First-principles data

1. the second transition state in the aqueous oxidation of the Ge-Si bond of GeH2(SiH3)-SiH3 (a cluster model of SiGe) by H2O2, 4 further explicit waters, etchant at 1 mol/L, multistep oxidation; at this point: Ge-O forms, Ge-Si breaks, O-O breaks and H transfer: B3LYP-D4/C-PCM Ge-Si distance (bond to the leaving group) 2.555 Å, magnitude of the imaginary frequency 182 cm-1, Ge-O distance (forming bond) 2.727 Å, angle between the forming bond and the bond to the leaving group 39 degrees